formula, symmetry, system, theory, result
211 MAX phase Ti2AlC, -, "Ag dopant on an Al site, 1 in 8", DFT (r2SCAN), density of states within about 0.4 eV of the Fermi energy 0.455 states/eV per atom
MgRhSi2, #63, "neutral interstitial N, 32-atom cell", DFT (r2SCAN), density of states within about 0.4 eV of the Fermi energy 0.243 states/eV per atom
MgScIrPt, #99, "neutral Ir vacancy defect, 32-atom cell", TM, density of states within about 0.4 eV of the Fermi energy 0.309 states/eV per atom
Sc4FeGa3, #123, -, DFT (PBEsol), density of states within about 0.4 eV of the Fermi energy 0.485 states/eV per atom
spinel Mg2VO4, -, -, r2SCAN-L, density of states within about 0.4 eV of the Fermi energy 0.369 states/eV per atom; near-E_F spin polarization 100 %; largest atomic spin magnetic moment 0.981 μ_B
PuSe, #225, -, rVV10, density of states within about 0.4 eV of the Fermi energy 2.981 states/eV per atom; near-E_F spin polarization 92.00 %; Hill-averaged shear modulus G_H 33.88 GPa; VRH Young's modulus 86.15 GPa; single-crystal elastic constant C11 168.9 GPa; single-crystal elastic constant C12 9.76 GPa
orthorhombic Cu2GeSe3, Imm2, "Zn substituting for Cu, 25% Zn", optB86b-vdW, density of states within about 0.4 eV of the Fermi energy 0.171 states/eV per atom
NbMo3Se6Te2, #156, -, DFT (r2SCAN), density of states within about 0.4 eV of the Fermi energy 0.251 states/eV per atom
Hf3MoC4, #2, -, hybrid DFT (HSE06), density of states within about 0.4 eV of the Fermi energy 0.259 states/eV per atom
Ca2Cu3ZnGe4, #115, "neutral Ca vacancy defect, 30-atom cell", BEEF-vdW, density of states within about 0.4 eV of the Fermi energy 0.366 states/eV per atom
WAl5, #182, "Fe dopant on a W site, 1 in 6", hybrid DFT (HSE06), density of states within about 0.4 eV of the Fermi energy 0.178 states/eV per atom
Sc4Ir2Au, #166, "Nb dopant on a Sc site (11-fold site), 1 in 16", hybrid DFT (HSE06), density of states within about 0.4 eV of the Fermi energy 0.376 states/eV per atom
ScZrRuGa, #99, "neutral interstitial O, 32-atom cell", DFT (r2SCAN), density of states within about 0.4 eV of the Fermi energy 0.359 states/eV per atom
Ti2Cr2C3N, #166, "neutral Ti-on-Cr antisite, 32-atom cell", rev-vdW-DF2, density of states within about 0.4 eV of the Fermi energy 0.508 states/eV per atom
Ag3BiSe4, #12, "S dopant on a Se site (next to 4 Ag and 2 Bi), 1 in 16", hybrid DFT (HSE06), density of states within about 0.4 eV of the Fermi energy 0.310 states/eV per atom
Cr3Si-type Mo3Pt, -, "As dopant on a Pt site, 25% As", MS-B86bl, density of states within about 0.4 eV of the Fermi energy 0.777 states/eV per atom